Simulation summary

According to DFT-PBEsol, Ti substituting for Sb in a sheet of Cu2Sb2S5 (1 in 8) has a work function Φ of 5.78 eV.
According to MS-PBEl, a (010) slab of PdTi (P2_1/m, no. 11) (d_slab = 6.8 Å) has a work function Φ of 4.04 eV.